* Pb2ScTaO6 (space group P4/mmm): hybrid DFT (HSE06) calculated Eg (direct) 3.152 eV
* AgCu4Sn (space group F-43m, No. 216): hybrid DFT (HSE06) min. optical phonon freq. at Γ (imag. as negative) 63.80 cm⁻¹